Simulation summary

| formula | symmetry | system | observed | functional | remark | formation enthalpy [eV per atom] |
|---|---|---|---|---|---|---|
| Ge4 O12 Sn1 Ti1 | C2 | - | - | r2SCAN meta-GGA | - | -2.0 |
| InGa3Se4 | - | sheet | - | MACE-MPA-0 (machine-learned potential) | - | -0.6 |
| TiSe | Pnma | - | TiSe (phase not stated): formation enthalpy -222 kJ/mol (298.15 K, provisional value, uncertainty 42 kJ/mol, phase homogeneity range uncertain, calorimetry) | DFT-LDA | doubtful: it includes the strain energy of another functional's geometry | -1.2 |
| Au1 Pt1 Sn8 | C222 | - | - | PET-MAD-S 1.6 (machine-learned potential) | - | -0.1 |
| B1 C1 V1 | P6̄m2 | - | - | GGA-PBE | doubtful: it includes the strain energy of another functional's geometry | -0.1 |
| B20 PtAl | - | - | formation enthalpy -47.95 kcal/mol (298 K) | GGA-PBE | - | -1.0 |
| Ba3CaZn2N4 | Amm2 | - | - | GGA-PBE | - | -0.4 |
| C2 Ge1 O4 Si3 | C2 | - | - | r2SCAN+D3(BJ) | - | -1.5 |
| Li1 Na1 O6 Ta2 | R3 | - | - | revPBE | doubtful: it includes the strain energy of another functional's geometry | -2.6 |
| ordered Ti₀.₇₅Zr₀.₂₅S₂ | P2/m | - | - | DFT-LDA | - | -1.6 |
| Al5 As3 P1 Sb1 | Cm | - | - | GGA-PBEsol | - | -0.4 |
| ordered In₀.₈Al₀.₂Sb | Cm | - | - | r2SCAN meta-GGA | - | -0.2 |
| BaNi2P2 | I4/mmm | - | - | MACE-MPA-0 (machine-learned potential) | - | -0.8 |
| As1 Ni1 P1 | Pca2₁ | - | - | GGA-PBEsol | - | -0.4 |
| Mo1 O2 S6 W3 | Cm | - | - | DFT-LDA | doubtful: it includes the strain energy of another functional's geometry | -1.4 |
| Ga1 O3 Y1 | R3̄c | - | - | GGA-PBEsol | doubtful: it includes the strain energy of another functional's geometry | -2.8 |
| ordered Ga₀.₅Al₀.₅N | Pmn2₁ | - | - | GGA-PBE | - | -0.9 |
| Bi1 Cl8 Sb1 | Immm | - | - | DFT-LDA | - | -0.9 |
| AlGaMgO4 | Imma | - | - | GGA-PBEsol | - | -2.6 |
| Mg3 O8 Si1 Sn1 Zn1 | R3m | - | - | GGA-PBEsol | - | -2.3 |
| ordered PtS₀.₄Se₁.₆ | C2/m | 2D sheet, 1L nanosheet | - | MACE-MPA-0 (machine-learned potential) | doubtful: it includes the strain energy of another functional's geometry | -0.3 |
| yttrium oxide | R3̄c | - | Y2O3 (cubic, Ia-3): formation enthalpy -455.4 kcal/mol, or -3.95 eV/atom (298 K) | DFT-LDA | - | -3.9 |
| CuAu2 | C2/c | - | - | PET-MAD-S 1.6 (machine-learned potential) | - | 0.0 |
| L10 NiCu | P4/mmm | - | - | DFT-LDA | doubtful: it includes the strain energy of another functional's geometry | 0.1 |
| Nb1 Se8 Ta1 Ti1 V1 | P1̄ | - | - | GGA-PBEsol | - | -0.7 |
| Cu3Au-type Ag₃Au | - | - | - | SevenNet-l3i5 (machine-learned potential) | - | 0.0 |
| Hf2 S5 Se1 Zr1 | P3m1 | - | - | MACE-MPA-0+D3(BJ) (machine-learned potential) | - | -1.6 |
| Rb₂AgInCl₆ double perovskite | - | - | - | r2SCAN meta-GGA | doubtful: it includes the strain energy of another functional's geometry | -1.6 |
| CoIr2Ni5Si8 | Pm | - | - | r2SCAN meta-GGA | - | -0.5 |
| Mg5 O6 Zn1 | C2/m | - | - | r2SCAN meta-GGA | - | -2.8 |
| Nb1 Pd1 S6 Ta1 | - | 2D sheet | - | GGA-PBE | - | -0.9 |
| ZrTi3S6O2 | Amm2 | - | - | MACE-MPA-0+D3(BJ) (machine-learned potential) | - | -1.8 |